Calculated properties

## clean (111) surface of copper, Cl atom (in Cl3MoO; bonded to Mo, and to 2 Cu of the surface) of the adsorbed product of the step MoOCl4 → MoOCl3* + Cl*, coverage 1.14 per nm²
r2SCAN ΔSCF on r2SCAN+rVV10 geometries results
remark: not checked against measurements; may be in another magnetic state; the product may have lower forms
Cl 2p3/2 core-level shift (CLS) from Cl bound to Mo in gas-phase MoOCl₄ after conversion to the vacuum scale by adding the adsorbate-free surface's work function: -2.55 eV
Cl 2p3/2 initial-state shift vs. Mo-bound Cl in MoOCl₄(g), adsorbate-free surface work function added: -0.16 eV
Cl 2p3/2 final-state shift (screening part only) vs. Mo-bonded Cl in MoOCl₄(g), after adding the adsorbate-free surface work function: -2.39 eV

## the gas-phase dissociation SiMe3(NHMe)⁺ → SiMe2(NHMe) + CH3⁺
ωB97M-V//ωB97X-D3(BJ) results
remark: not checked against measurements
ΔE_diss(0 K): 5.67 eV

## pair of neutral Sb and Lu atoms in vacuum, lowest electronic state found
scalar-relativistic r2SCAN results
energy of the next electron configuration found above the lowest at 0.9 Å separation: 0.80 eV
energy of the next electron configuration found above the lowest at 1 Å separation: 0.73 eV
energy of the next electron configuration found above the lowest at 1.1 Å separation: 0.24 eV
energy of the next electron configuration found above the lowest at 1.2 Å separation: 0.60 eV
energy of the next electron configuration found above the lowest at 1.3 Å separation: 0.67 eV
energy of the next electron configuration found above the lowest at 1.4 Å separation: 0.07 eV

## 4H-SiC, complex of the C self-interstitial and the C self-interstitial, 4H polytype, charge +1, spin 1/2, about Cs symmetry
r2SCAN on HSE06 geometries results
combined contribution of all carbon atoms to the net spin magnetisation: 0.78 electrons
combined contribution of all silicon atoms to the net spin magnetisation: 0.22 electrons

## *N₂H₄ + *O → *NH₂NH + *OH on Ru(101̄1)
rev-vdW-DF2 results
remark: not checked against measurements
reaction energy at infinite separation of the adsorbed species: -0.29 eV

## amorphous WO₃, OH coverage 4.1 nm⁻² (native WOx model), reaction aniline → NHPh* + H* (by N-H scission), 1.46 nm² cell
r2SCAN+rVV10 results
remark: one patch of a glass that a learned potential made
H–O separation at the saddle point for the bond that forms: 1.12 angstrom
N–W separation at the saddle point for the bond that forms: 2.13 angstrom
dTS(N–H) of the bond cleaved in the reaction: 1.39 angstrom
lower limit on the imaginary-mode wavenumber at the TS: 815 cm^-1

## amorphous Al2O3 with 7.2 OH per nm², reaction C5H7O2* + H* → Hacac at a full inhibitor layer of acetylacetone (enol) (bound by Hacac + OH* → C5H7O2* + H2O; 3.6 per nm²), 1.11 nm² cell
r2SCAN+rVV10 results
remark: one patch of a glass that a learned potential made; the slab has a lower form
partial charge of the reacting Al atom at the transition state from Bader analysis: 2.59 e
partial charge of the reacting H atom at the transition state from Bader analysis: 0.64 e

## gaseous NbF5(SMe2)
PBE0-D3(BJ) results
min. d(Nb-F) (central atom–ligand): 1.842 angstrom
d_max(Nb-F), center to ligand: 1.880 angstrom
central-atom-to-ligand Nb-S distance: 2.733 angstrom
IAO atomic charge at the Nb centre: 2.10 e
q(Nb) of the central atom from Bader analysis: 3.09 e

## extra H atom at an interstitial site near the amorphous HfO₂/amorphous InGa₃Zn₂O₈ interface, 4.9 Å into the amorphous InGa3Zn2O8 from interface 1, bonded to 1 O at charge +1, bonded to 1 Ga + 1 Zn at charge -1
DFT-HSE06 results
remark: one site in one model; a charge may be bound only by the small cell; its depth differs with its charge; this method missed its lab check
disproportionation energy U_eff for 2 D^q → D^(q+1) + D^(q−1), q = 0: -4.56 eV

## an adatom of Mo on free-standing monolayer MoS2 (2H) under 4% biaxial tension
dielectric-dependent range-separated hybrid r2SCAN results
remark: depends on the cell's size; the same atoms are lower as another defect; such values missed their lab check
charge-state transition level (+/0) referenced to the VBM: 1.03 eV
charge-state transition level (+/0) under the CBM: 0.73 eV
charge-state transition energy E(+1/0) on the absolute vacuum scale: -5.33 eV
charge-state transition level (0/-) referenced to the VBM: 1.40 eV
charge-state transition level (0/-) under the CBM: 0.36 eV
charge-state transition energy E(0/-1) on the absolute vacuum scale: -4.96 eV

## rearranged OH-bearing amorphous SiO₂ slab with 0.7 Cl atoms per nm² in place of OH, reaction OH(surface) + 1/2 Cl2(g) → Cl(surface) + 1/2 O2(g) + 1/2 H2(g), 1.45 nm² cell
r2SCAN+rVV10 results
remark: not checked against measurements; one patch of a glass that a learned potential made
coverage-averaged reaction energy, 0 → this coverage: 1.72 eV

## surface reaction Ti(NH)I₂* + H* ⟶ Ti(NH)I* + HI* on the N/Ti-terminated TiN(100) slab
harmonic transition-state theory on RPBE//rev-vdW-DF2 results
remark: only an estimate, as no saddle converged
log10 of the forward rate constant in s⁻¹ at 200 °C, per site at unit coverages: -8.2
log10 of the forward rate constant in s⁻¹ at 300 °C, per site at unit coverages: -4.5
log10 of the forward rate constant in s⁻¹ at 400 °C, per site at unit coverages: -1.9
log10 of the reverse rate constant in s⁻¹ at 300 °C, per site at unit coverages: 11.9

## distorted form of the adsorbate-free c-TaN(100) surface, C atom (bonded to H, C and N, and to Ta of the surface; one of 2 alike) of intact adsorbed pyridine, coverage 0.65 per nm²
RPBE ΔSCF on r2SCAN+rVV10 geometries results
remark: not checked against measurements; the thin slab distorts; the surface is metastable, as it has a lower form; the slab is probably too thin, so it may be 0.4 eV off
core-level C 1s binding-energy shift (relative to C bonded to H, N and C in gaseous pyridine, after adding the adsorbate-free surface's work function): -2.78 eV

## clean β-Si₃N₄(0001) slab, Al atom (bonded to 3 Cl, and to N of the surface) of intact adsorbed AlCl3, coverage 0.67 per nm²
r2SCAN ΔSCF on r2SCAN+rVV10 geometries results
remark: its lab check passed, but had no case like this; the surface is metastable, as it has a lower form; its calibration, in a metal, may not carry over; at best metastable, as a reacted form is lower
aluminum 2p3/2 ionisation energy referred to the adsorbate-free surface's vacuum level after calibration against a single measured line: 81.33 eV

## (101̄0) 180° domain boundary of R3c LiTaO₃, the X wall, at -3% biaxial strain across the polar axis
r2SCAN+rVV10 results
remark: not checked against measurements
polarization difference across the domain wall: 138.2 μC cm⁻²
expansion perpendicular to the domain wall: 2 pm
largest Bloch-like polar displacement in the wall: 0.000 Å

## a-InGaZnO (In:Ga:Zn = 1:3:6), O atom (bonded to 3 Ga at 1.89 to 1.91 Å), defect-free, quenched sample 4
r2SCAN with semicore states results
remark: such values missed their lab check; a learned potential made the glass
NQCC C_Q for ¹⁷O: 5.78 MHz

## clean (110) surface of rutile-phase TiO₂ following HBr adsorption to a coverage of 1.7 molecules/nm², removal of one surface atom as H2O(g), 1.15 nm² cell
HSE06//r2SCAN+rVV10 results
remark: not checked against measurements; an upper bound; sensitive to the slab's thickness
removal energy at the easiest site found, with any ligands taken from the surface: 2.86 eV

## single Zn atom on freestanding pristine monolayer 1T-ZrS₂
r2SCAN+rVV10 results
remark: this method missed its lab check; may not be converged
Eb at the lowest-energy site, relative to the free atom (positive = bound): 0.33 eV
transition-state energy relative to the isolated atom, for passage through the sheet: 2.42 eV
ΔE at the most stable site vs. bulk Zn: 1.36 eV
E_f of the penetration transition state (μ_Zn = bulk Zn): 4.10 eV

## gas-phase protonolysis TS for TiCl₄ + HN(CH₃)₂ → Ti(N(CH₃)₂)Cl₃ + HCl, singlet path
ωB97X-D3(BJ) results
interatomic distance R(H-Cl) of the incipient bond: 1.43 angstrom
Mayer bond order of the developing hydrogen–chlorine bond: 0.70

## gas-phase dissociation Co(CO)(NO)(NCMe) → Co(NO)(NCMe) + CO, NCMe: acetonitrile
r2SCAN-D4//ωB97X-D3(BJ) results
remark: not checked against measurements
dissociation energy at 0 K: 1.50 eV

## the reaction SiCl* → Cl* + Si* on Si-terminated tetragonal WSi2(112)
rev-vdW-DF2 results
remark: not checked against measurements
reaction energy at infinite separation of the adsorbed species: -0.58 eV

## TiSi₂O₆ glass, one H2 molecule, at one cell's lowest site, centred 2.41 Å from the nearest atom of the undisturbed glass, closest contact H to O 2.29 Å
r2SCAN on r2SCAN+rVV10 geometries results
remark: not checked against measurements; a learned potential made the glass
incorporation energy relative to the isolated gas species (negative if bound): -0.09 eV

## non-crystalline In-Zn oxide of metal composition In:Zn = 1:2, O atom (bonded to 2 In and 2 Zn; 3.25 Å from the defect) at an O vacancy holding one H (charge +1; as H on metal; the missing O was bonded to 2 In and 2 Zn; nearest metals Zn at 2.0 Å, Zn at 2.1 Å, In at 2.1 Å, In at 2.4 Å and Zn at 3.4 Å)
DFT-r2SCAN results
remark: not checked against measurements; a learned potential made the glass; without the cell's charged background, about 0.2 eV higher per unit of positive charge; with the core hole its sign may differ
ΔEB(O 1s, initial state) with respect to the pristine-film O average: 0.49 eV
defect-induced initial-state shift in the O 1s binding energy of the same atom: 0.15 eV

## CH₂-bridged OSG (SiCOH) with CH₂ at 25% of the bridging sites (modeled as Si₃₂C₁₆O₄₈H₃₂), reaction Si-O + HCl → Si-Cl + H-O of one molecule with one Si-O bond, at one 1.63 Å bond picked for a low transition state, with the attacked Si bonded to 2 O and 2 C, and the leaving O to 2 Si at an angle of 134° to the bond
transition-state theory on r2SCAN+rVV10 results
remark: not checked against measurements; the glass is a bond-switching model; the attacked bond doesn't fully break; no tunnelling or back reaction
log₁₀(k0/s⁻¹) at 25 °C, with the zero-point term absorbed into the prefactor k0: 10.9
intrinsic rate constant at 400 °C with the molecule in place at the bond (log10 of the value in s⁻¹): 1.6
log10 of the rate in s⁻¹, normalized per bond, at the equilibrium gas loading for 1 bar and 400 °C: -1.7
log₁₀(k0/s⁻¹) at 400 °C, with the zero-point term absorbed into the prefactor k0: 11.5
intrinsic rate constant at 900 °C with the molecule in place at the bond (log10 of the value in s⁻¹): 6.0
log10 of the rate in s⁻¹, normalized per bond, at the equilibrium gas loading for 1 bar and 900 °C: 1.5

## gas-phase reaction InCl2(OtBu) → InCl2 + OtBu
a collision-limit estimate on ωB97M-V//PBE0-D3(BJ) results
remark: not checked against measurements
log10 of an upper bound on the high-pressure rate constant in s⁻¹ at 200 °C: -13.0
log10 of an upper bound on the high-pressure rate constant in s⁻¹ at 300 °C: -7.3
log10 of an upper bound on the high-pressure rate constant in s⁻¹ at 400 °C: -3.2

## an N vacancy in a stack of orthorhombic Hf0.5Zr0.5O2 between TiN(111) electrodes with 5.6 more O per nm², 1.1 Å inside the electrode from interface 1, at a site bonded to 6 Ti, 6.3×10¹³ per cm²
DFT-r2SCAN results
remark: one site in one model; the oxide holds a little charge at the Fermi level; only its sign was checked against measurements
electron injection barrier shift (positive = EWF increase): 0.02 eV

## first intermediate in the aqueous cleavage of the Hf-O bond of HfF3-OSi(OH)3 (a cluster model of a silicate of Hf) by H2O2 (keeping its O-O bond), 3 further explicit waters, etchant at 1 mol/L, a path on which the metal first binds the new group; at this point: with the bond whole and a new group other than water on the metal
ωB97M-V/SMD//B3LYP-D4 results
Wiberg bond order (WBO) of the hafnium–oxygen bond to the leaving group: 0.74
partial charge on the central Hf from IAO population analysis: 1.86 e
leaving O atom charge (IAO): -0.96 e

## amorphous phase of Mo₃₀Si₄₅O₂₅, melt-quenched, atoms at rest
LDA + Kubo-Greenwood on PBEsol geometries results
remark: the same calculation in r2SCAN missed its lab check on glasses; the true value may be far higher, owing to localization; such Si-rich glasses come out far too low; its elements have begun to separate, so it may depend on the cell's size; a learned potential made the glass
ρ0: 434 μΩ-cm

## the gas-phase silylation InCl3 + SiH2Cl2 → In(SiHCl2)Cl2 + HCl
transition-state theory with Eckart tunneling on ωB97M-V//ωB97X-D3(BJ) results
remark: not checked against measurements
log10 of the per-collision reaction probability at 100 °C in the high-pressure limit: -26.7
log10 of the per-collision reaction probability at 200 °C in the high-pressure limit: -22.2
log10 of the per-collision reaction probability at 300 °C in the high-pressure limit: -19.2
log10 of the per-collision reaction probability at 400 °C in the high-pressure limit: -17.0

## adsorbate-free Re(0001), etch step HCl(g) → Cl (on 3 Re) + H (on 3 Re) (HCl breaking its H-Cl bond), 1.05 nm² cell
r2SCAN+rVV10 results
remark: the saddle may be that of another motion
Cl-H separation at the saddle point (bond broken in the reaction): 1.31 angstrom
lower bound on the imaginary-mode wavenumber of the transition state: 289 cm^-1

## C on Si's site near the interface of SiO2 on the polar faces of 4H-SiC, 1.4 Å into the 4H-SiC from interface 2, the C face, (000-1), of 4H-SiC against SiO2, at a site bonded to 4 C
DFT-r2SCAN results
remark: one site in one model; the same calculation in HSE06 missed its lab check
disproportionation energy U_eff for 2 D^q → D^(q+1) + D^(q−1), q = 0: 3.28 eV

## SrAg₂Ge₂ (space group I4/mmm, No. 139), r2SCAN structure
DFT-r2SCAN results
⟨vF⟩: 9.10 ×10⁵ m/s